First-principles data

Q: What does r2SCAN+rVV10 with HSE06 band edges give for rhombohedral AgScO2(01-12) with a cubic RhSi(100) overlayer (remark: this method failed a lab check: a barrier's change between two metals on one substrate)?
A: The ΦBn is 1.14 eV and the ΦBp is 2.38 eV.

Q: What does r2SCAN with HSE06 band edges give for Pb on 4H-SiC(0001) (remark: this method failed its lab check)?
A: The ΦBn is 1.38 eV and the ΦBp is 1.75 eV.

Q: What does r2SCAN with HSE06 band edges give for Eu/Si(110)?
A: The ΦBn is 0.58 eV and the ΦBp is 0.54 eV.

Task: estimate the r2SCAN with HSE06 band edges result for ScIn3/CdZnTe2(001) (remark: this method failed its lab check).
Answer: ΦBn 0.40 eV and ΦBp 1.07 eV